DFT results

Q: What does r2SCAN give for hcp Ru (11-22)[1-100] symmetric tilt grain boundary containing In (Ru substitutional site, 2.3 Å off the boundary plane, 1 solute/0.95 nm²) (remark: this method missed its lab check)?
A: The segregation energy from substitutional solution in bulk ruthenium (negative when the solute is bound) is -0.20 eV.